Mo2Pt4NiSi5 (Pm) by r2SCAN+rVV10 (remark: doubtful: it includes the strain energy of another functional's geometry) → formation energy from the elements -0.49 eV per atom